First-principles data

Within r²SCAN+rVV10 shifted to the HSE06 gap, Rb4Cu2BiAs [Amm2, #38] is found to have a refractive index at 589 nm (along a) of 3.50, a refractive index at 589 nm (along b) of 2.89 and a refractive index at 589 nm (along c) of 3.40.

NH4Zn(NH3)PO4 [P21/c] was studied in r²SCAN+rVV10, where its elastic constant (C44) equals 14.6 GPa, its elastic constant (C55) equals 21.9 GPa, its elastic constant (C66) equals 19.5 GPa, its elastic constant (C15) equals -0.8 GPa, its elastic constant (C25) equals -5.1 GPa and its elastic constant (C35) equals 5.4 GPa.

K3Pd3P2 [R-3m, #166] was studied in DFT (r2SCAN), where its mean Bader basin volume (K) equals 20.8 Å³, its mean Bader basin volume (Pd) equals 22.8 Å³ and its mean Bader basin volume (P) equals 29.6 Å³.

Mg2Ag5Ga4 [Immm, #71] was studied in DFT (r2SCAN), where its colour CIELAB (L*) equals 86, its colour CIELAB (a*) equals -1, its colour CIELAB (b*) equals 0.00 and its colour CIELAB (C*) equals 1.

Within r²SCAN+rVV10, Rb2PuBr4Cl2 [C2/m, #12] is found to have a sizes of spin moments (with spin-orbit coupling, Pu) of 3.69 μB.

Within r²SCAN+U+rVV10, (NH4)2FeF5·H2O [Pbcn, #60] is found to have a mean spins with what they induce (Fe) of 5 μB.

Within r²SCAN+U, Ba5Cr3O13 [P21, #4] is found to have a shear modulus of 24.3 GPa, a Young's modulus of 63.8 GPa, a Poisson ratio of 0.31, a density of 4.71 g/cm³, a hydrostatic bulk modulus of 56.2 GPa and a universal anisotropy index of 0.05.

Ba2ZnGe2 [C2/m, #12] was studied in DFT (r2SCAN), where its mean Bader basin volume (Ba) equals 29.8 Å³, its mean Bader basin volume (Zn) equals 22.6 Å³ and its mean Bader basin volume (Ge) equals 33.1 Å³.

Ba2P6O17 [P21, #4] was studied in DFT (r2SCAN), where its elastic constant (C44) equals 14.1 GPa, its elastic constant (C55) equals 22.8 GPa, its elastic constant (C66) equals 19.3 GPa, its elastic constant (C15) equals -5.8 GPa, its elastic constant (C25) equals -3.1 GPa and its elastic constant (C35) equals 0.5 GPa.

Within r²SCAN+U, ZnMn2F6 [P42/mnm, #136] is found to have a distance to the next valence band of its spin of 0.00 eV.

Within hybrid DFT (HSE06), BaIr2AsP [I4mm, #107] is found to have a theoretical band gap of 0.0 eV.

Within DFT (r2SCAN), Co25Ni4 [I-43m, #217] is found to have a nearest neighbours (Co–Co) of 2.22 Å and a nearest neighbours (Co–Ni) of 2.46 Å.

Ba2MgGa2P4 [C2/m, #12] was studied in DFT (r2SCAN), where its nearest neighbours (Ga–P) equals 2.31 Å, its nearest neighbours (Mg–P) equals 2.69 Å and its nearest neighbours (Ba–P) equals 3.29 Å.

Ba2Pt6SnAs [C2/m, #12] was studied in DFT (r2SCAN), where its formation energy equals -0.7 eV/atom.

Mn6FePt [P4/mmm] was studied in DFT (r2SCAN), where its reflectance (450 nm) equals 52 %, its reflectance (550 nm) equals 52 %, its reflectance (633 nm) equals 52 % and its reflectance (650 nm) equals 53 %.

Within r²SCAN+rVV10, Ba2SiSe3S [P21/m, #11] is found to have a bulk modulus of 30 GPa.